PBE0-D3(BJ)//ωB97X-D3(BJ) predicts that the gas-phase dissociative ionization e⁻ + B(SiCl3)Cl2 → B(SiCl3)Cl⁺ + Cl + 2 e⁻ (remark: not checked against measurements) has a thermochemical threshold energy at 0 K of 12.40 eV.

rev-vdW-DF2//r²SCAN+rVV10 predicts that the reaction O-SiH2(NHtBu)* + H2O → O-SiH2(OH)* + tBuNH2 (co-reactant's ligand exchange; following O-H* + SiH2(NHtBu)2 → O-SiH2(NHtBu)* + tBuNH2; the grafted Si is bonded to one O of the surface) on amorphous SiO2 with 4.1 OH per nm² (1.45 nm² cell) (remark: r2SCAN+rVV10 missed its lab check on barriers; a higher saddle may lie on the way; one patch of a glass that a learned potential made; the by-product is still bonded) has a reverse barrier (from the adsorbed products) of 0.12 eV.

ωB97M-V//ωB97X-D3(BJ) predicts that the gas-phase reaction SiCl(CH3)3 + Si(OOH)(OSiH3)3 → Si(CH3)3(OOSi(OSiH3)3) + HCl (second reactant: a molecular model of a hydroperoxide; surface modeled: silica) (remark: not checked against measurements) has an activation enthalpy at 298 K (from separated reactants, singlet path) of 98.9 kJ/mol.

ωB97M-V/C-PCM//B3LYP-D4 gives aqueous Ti-O scission with HF2⁻ as the etching species (Ti(OH)2F-OTi(OH)3 cluster for TiO2) (3 further explicit waters, etchant at 1 mol/L, an alternative to the lowest path found, a path on which the metal first binds the new group) (remark: this method missed its lab check; the metal has fewer neighbors than in many solids, so may react far more easily than its film; the metal may hold too few waters; ωB97M-V's barriers on metals are below measured ones; forms with a further bridge, which can be much lower, were left out) a Gibbs energy barrier at 25 °C (largest rise from the reactants or any minimum reached first) of 74.4 kJ/mol.

r²SCAN+rVV10//rev-vdW-DF2 predicts that adsorbed SiClI2 on the Ru/Si-terminated (110) surface of CsCl-type RuSi (remark: the same calculation in rev-vdW-DF2 missed its lab check) has a formation energy (against HCl(g), SiH4(g), HI(g) and H2(g)) of -4.58 eV.

PBEsol ΔSCF on r²SCAN+rVV10 geometries predicts that a surface Si atom (bonded to 4 Ni and Si, and to Si of the adsorbate; 0.2 Å above the adsorbate-free surface's top heavy atom) beside reacted SiMe3Cl (split into C3H9Si (on Si) and Cl (on Si)) on bare (010) surface of NiSi (space group Pnma, b < a and b < c) (coverage 0.89 per nm²) (remark: its lab check passed, but had no case like this; the thin slab distorts; the surface is metastable, as it has a lower form; other products may be lower) has a core-level Si 2p3/2 binding energy (from the Fermi level, calibrated to one measured line) of 99.13 eV and a core-level Si 2p3/2 binding-energy shift (relative to the substrate's own line) of -0.64 eV.

LDA gives Hf0.5Zr0.5O2 + 6.25 at.% Dy (cation basis), orthorhombic Pbca, antipolar, with 1.56% of O sites empty to balance the dopant charge (stress-free, one quasi-random Hf15Zr15Dy2O63 cell) (remark: not checked against measurements) an energy relative to the polar Pca21 phase of -11.9 meV per formula unit.

r²SCAN+rVV10 gives the reaction HfCp(OMe)3 → C8H13HfO3* + H* (by C-H scission; HfCp(OMe)3 = (cyclopentadienyl)trimethoxohafnium) at a full inhibitor layer of acetylacetone (enol) (bound by Hacac → C5H7O2* + ½ H2; 2.5 per nm²) on bare Ru(0001) (1.57 nm² cell) (remark: not checked against measurements; the inhibitors move aside, over an unknown barrier) a transition-state energy (relative to the separated reactants) of 0.06 eV, an activation barrier (from the adsorbed state) of 0.96 eV, a shift of the transition-state energy by the inhibitor (inhibited less uninhibited surface, each at its best site) of 2.54 eV and a reaction energy (from the separated reactants to the adsorbed products) of -0.37 eV.

r2SCAN predicts that a manganese-on-zinc substitution in wurtzite zinc monoxide (net spin 3 μB at charge +2 and 4 μB at charge +1) (remark: one charge would lose its carrier to a band; this method missed its lab check) has a transition level above valence band (+2/+1) of -0.16 eV and a transition level below conduction band (+2/+1) of 1.42 eV.

ωB97M-V//PBE0-D3(BJ) predicts that the gas-phase reaction Zr(NMe2)3(OiPr) → Zr(NMe2)3 + OiPr (remark: not checked against measurements) has a bond dissociation enthalpy at 298 K of 492.2 kJ/mol, a Gibbs energy of reaction at 298 K and 1 bar of 442 kJ/mol, a Gibbs energy of reaction at 500 K and 1 bar of 404 kJ/mol and a Gibbs energy of reaction at 700 K and 1 bar of 366 kJ/mol.

transition-state theory on optB88-vdW//r²SCAN+rVV10 (no better than guessing on published processes) predicts that the initial uptake of tricarbonyl(trimethylenemethane)ruthenium with no inhibitor on bare Ru(0001) surface relative to amorphous TiO2 with 4.1 OH nm⁻² (precursor at 10 Pa) (remark: r2SCAN+rVV10 missed its lab check on sticking probabilities; first steps on ideal surfaces, not a film's selectivity; one patch of a glass that a learned potential made; the limits are for a further step that takes 1 s or no time; this approach missed its lab check on selectivity; uptake on Ru(0001) may be too high) has a lower limit of log10 of the uptake rate on Ru(0001) over that on TiO2 (350 °C) of 6.2 and a upper limit of log10 of the uptake rate on Ru(0001) over that on TiO2 (350 °C) of 8.2.

r²SCAN+rVV10 predicts that the reaction 1/2 O2(g) → O(surface) on O-adsorbed RuAl(110) (θ = 8.0 O/nm², initially adsorbate-free surface) (1.00 nm² cell) (remark: this method missed its lab check; a rebuilt layer, which a real surface needn't reach; r2SCAN+rVV10's magnetism here may be an artefact) has a mean reaction energy (from zero up to this coverage) of -3.75 eV and a mean reaction energy (from 4.0 per nm² up to this coverage) of -4.21 eV.

r²SCAN on r²SCAN+rVV10 geometries predicts that a Si atom (bonded to 2 H and 2 Cl) of intact adsorbed SiH2Cl2 on bare, unpassivated (10-10) AlN (coverage 1.08 per nm²) (remark: at best metastable, as a reacted form is lower) has a Bader charge of Si (ground state) of 2.71 e.

r²SCAN+rVV10//rev-vdW-DF2 gives an overlayer of OH on Si-terminated Mo5Si3(110) (1.01 nm² cell) (remark: not checked against measurements) a mean formation energy per adsorbate (13.9 per nm², against H2O(g) and H2(g)) of -0.89 eV.

RPBE on rescaled r²SCAN geometries predicts that a free-standing 1.83 nm thick (100) film of ZrN (space group Fm-3m) (8 atomic layers, 300 K, current along [001]) (remark: not checked against measurements) has a ballistic conductance per width of 22.2 G₀/nm, a ballistic conductance per cross-sectional area of 0.932 ×10¹⁵ S/m², a ratio to the bulk's ballistic conductance per area of 0.905 and a ratio to the bulk's conductivity (at the same constant relaxation time) of 0.827.

scalar-relativistic MP2 gives the indium–cesium neutral-atom pair in isolation (lowest electronic state found, relative to the separate atoms) (remark: not checked against measurements) an interaction energy (2.8 Å apart) of 0.178 eV and an interaction energy (3 Å apart) of -0.149 eV.

RPBE ΔSCF on r²SCAN+rVV10 geometries predicts that a surface Ta atom (bonded to 5 N, and to Si of the adsorbate; 0.6 Å below the adsorbate-free surface's top heavy atom) beside reacted SiMe3Cl (split into C3H9Si (on Ta) and Cl (on Ta)) on distorted, bare (100) slab of cubic TaN (coverage 0.65 per nm²) (remark: its lab check passed, but had no case like this; the thin slab distorts; the surface is metastable, as it has a lower form; the slab is probably too thin, so it may be 0.4 eV off; other products may be lower) has a core-level Ta 4f7/2 binding-energy shift (relative to the substrate's own line) of -0.39 eV.

r2SCAN gives TiN (titanium(III) nitride) (space group Fm-3m, cubic) (under a constant hydrostatic tension of 2 GPa, in tension along [100], other stresses relaxed, stress and strain counted from the hydrostatic state) (remark: past the first instability in r2SCAN) a distance between the Ti-N neighbours that the load stretches most (at 10% tensile strain) of 2.333 Å, a distance between the Ti-N neighbours that the load stretches most (at 12.5% tensile strain) of 2.386 Å, a distance between the Ti-N neighbours that the load stretches most (at 15% tensile strain) of 2.439 Å and a distance between the Ti-N neighbours that the load stretches most (at 17.5% tensile strain) of 2.492 Å.

rev-vdW-DF2//r²SCAN+rVV10 gives atomic O adsorbed on hydroxylated bixbyite In2O3(111), with 3.4 bridging OH per nm² (coverage 0.56 per nm²) (remark: not checked against measurements; a bond of the surface opens) an adsorption energy (negative if bound) of -2.45 eV and an adsorption energy (against half a free O2 molecule) of 0.63 eV.

r²SCAN+rVV10//rev-vdW-DF2 gives the reaction MoF5* + SiCl3* → MoF4* + SiCl3F* on Si-terminated tetragonal MoSi2(112) (remark: this method puts whole depositions too far uphill) a reaction energy (each species adsorbed separately) of 0.32 eV.

PBE0-D3(BJ)/SMD//B3LYP-D4 with no outer waters predicts that the aqueous conversion of [TiF2(OH)3(H2O)]⁻ (distorted octahedral, singlet) to [TiOF2(OH)]⁻ (tetrahedral, singlet) (balanced by liquid water) (remark: not checked against measurements) has a standard Gibbs energy change at 25 °C of -23.3 kJ/mol.

transition-state theory on ωB97M-V//r²SCAN+rVV10 predicts that the reaction OH* + Hacac → acac* + H2O (Hacac = acetylacetone (enol)) on a-WO3 with 4.1 OH/nm² (W native oxide model) (1.46 nm² cell, gas at 10 Pa) (remark: r2SCAN+rVV10 missed its lab check on sticking probabilities; one patch of a glass that a learned potential made; other bonds change too; with estimated vibrations) has a log10 of the reverse rate constant in s⁻¹ (250 °C) of 9.3.

harmonic transition-state theory on rev-vdW-DF2 gives the reaction BHF2* → BHF* + F* on Mo(321) (remark: this method missed its lab check on barriers) a log10 of the forward rate constant in s⁻¹ (200 °C) of 11.5, a log10 of the forward rate constant in s⁻¹ (300 °C) of 11.7, a log10 of the forward rate constant in s⁻¹ (400 °C) of 11.9, a log10 of the backward rate constant in s⁻¹ (300 °C, per site at unit coverages) of 2.9 and a log10 of the reaction probability per collision from the gas (300 °C) of 0.0.

PBE0-D3(BJ) gives the gas-phase reaction [ZnH2]2 → 2 ZnH2 (remark: not checked against measurements) a dissociation enthalpy at 298 K of 52.4 kJ/mol and a reaction entropy at 298 K and 1 bar of 113 J/(mol K).